amorphous SiO2 surface carrying 4.1 × 10¹⁴ OH/cm², band of the bend of OH bonded to Si (the highest in wavenumber of 4 such; one mode per cell), A_cell = 1.5 nm²; rev-vdW-DF2 (remark: such values missed their lab check in r2SCAN+rVV10; one small patch, and a learned potential made the glass); vibrational frequency in the harmonic approximation 1143 cm⁻¹